Calculated properties

1. [Ir(C3H4N2)(OH)(H2O)4]2+ cation in aqueous media, octahedral, singlet, ligand bound by 1 ring N, protonated at ring N; ligand, in any protonation state: pyrazole: B3LYP-D4/C-PCM with 12 explicit outer waters (remark: a structure keeps a stray imaginary mode) dav(Ir–N_ring) 2.011 Å, mean bond length ⟨Ir–OH⟩ 2.035 Å, mean Ir–O(H2O) bond length 2.087 Å, number of hydrogen bonds donated to outer-sphere water molecules 8, number of hydrogen bonds accepted from outer-sphere water molecules 4